DFT results

Ni2Cu3Al4In in Cm by HSE (remark: doubtful: it includes the strain energy of another functional's geometry) → energy relative to the composition-weighted average of Ni2Cu3Al5 and Ni2Cu3In5 in their Cm forms 52.95 meV per atom